{"compound": "low-density amorphous InGaZnO4 (5.53 g/cm³)", "system": "Ga atom (neighbours O at 1.90, 1.93, 1.93 and 1.98 Å; H at 1.68 Å; nearest metal Zn at 3.03 Å; 1.68 Å from the defect) at an O vacancy holding one H (charge -1; as H on metal; the missing O was bonded to 2 In and 1 Ga; nearest metals In at 1.4 Å, In at 2.1 Å, Ga at 2.7 Å, Ga at 3.2 Å and Zn at 3.2 Å)", "method": "r²SCAN", "remark": "not checked against measurements; a learned potential made the glass; it may ionize in a larger cell; metals trap two of the electrons, and in HSE06 such forms are almost never as stable as charge +1; without the cell's charged background, about 0.2 eV higher per unit of positive charge; with the core hole its sign may differ", "initial-state Ga 1s binding energy relative to the average for gallium in the defect-free film [eV]": -0.19, "initial-state contribution to the Ga 1s binding energy shift, referenced to the same atom with no defect present [eV]": -0.16}